orthorhombic Cs2ZnZrS4 (Fddd, No. 70) was studied in r2SCAN+rVV10, where its me* equals 1.80 m₀.

Within r2SCAN+U, Tm2V2O7 (Fd-3m) is found to have a me* of 0.60 m₀.

Within r²SCAN, monoclinic K3Pm2SmO6 (C2/m, No. 12) is found to have a me* of 0.70 m₀.

Within r2SCAN+rVV10, monoclinic Ba6Rh2AsBr3 (C2/m, No. 12) is found to have a me* of 1.50 m₀.

Within r2SCAN+U, tetragonal Ra2UTiO6 (I4/mmm, No. 139) is found to have a me* of 2.70 m₀.

Within r2SCAN+rVV10, orthorhombic PH2F3 (Cmc21, No. 36) is found to have a me* of 1.70 m₀.

orthorhombic BaH2I (Amm2, No. 38) was studied in r2SCAN+rVV10, where its me* equals 0.66 m₀.

orthorhombic BaErAgTe3 (Cmcm, No. 63) was studied in r2SCAN+rVV10, where its me* equals 0.55 m₀.

Within r2SCAN+U+rVV10, trigonal RuVCl6 (P31m, No. 157) is found to have a me* of 4.00 m₀.

monoclinic C12H11BrO2 (P21, No. 4) was studied in r2SCAN+rVV10, where its me* equals 2.40 m₀.

Within r2SCAN+rVV10, tetragonal K3MgBr5 (I4/mcm, No. 140) is found to have a me* of 0.36 m₀.

Within r²SCAN, Na2LiAgSe2 (Ibam) is found to have a me* of 0.22 m₀.

cubic AuPF6 (Fm-3m, No. 225) was studied in r²SCAN, where its me* equals 0.74 m₀.

Within r²SCAN, monoclinic Tl3Ca2SbO6 (C2/m, No. 12) is found to have a me* of 0.34 m₀.

rhombohedral MgZrO3 (R-3, No. 148) was studied in r²SCAN, where its me* equals 3.60 m₀.

Cs2Cu2ThTe4 (C2/m) was studied in r2SCAN+rVV10, where its me* equals 0.59 m₀.